Calculated properties

crystal & space group & theory & remark & bulk over shear modulus & longitudinal sound speed [km/s] & transverse sound speed [km/s] & mean sound speed [km/s] & Debye temperature [K] & minimum lattice thermal conductivity [W/(m K)] \\
\hline
MgRu$_2$Si$_2$ & I4/mmm & DFT (r2SCAN) & metallic, and in good metals electrons carry most of the heat & 2.79 & 6.26 & 3.08 & 3.46 & 412 & 1.1 \\
AgSSeY & R$\bar{3}$m & DFT (r2SCAN) & - & 3.65 & 4.10 & 1.84 & 2.07 & 216 & 0.53 \\
As$_2$NiRb$_2$ & Cmcm & r2SCAN+rVV10 & - & 1.87 & 3.08 & 1.72 & 1.92 & 187 & 0.39 \\
C12H11ClN2O & P21 & r2SCAN+rVV10 & - & 2.38 & 3.35 & 1.74 & 1.95 & 272 & 0.84 \\
Sr3Si4 & P42/mnm & DFT (r2SCAN) & - & 1.57 & 4.82 & 2.83 & 3.13 & 311 & 0.65 \\
AgBi2RuO6 & R3 & DFT (r2SCAN) & - & 5.81 & 3.49 & 1.31 & 1.48 & 183 & 0.58 \\
AsHgInSe & R3m & r2SCAN+rVV10 & - & 2.72 & 3.50 & 1.74 & 1.95 & 190 & 0.42 \\
SeZr & Pnma & DFT (r2SCAN) & metallic, and in good metals electrons carry most of the heat & 1.80 & 5.33 & 3.01 & 3.35 & 364 & 0.84 \\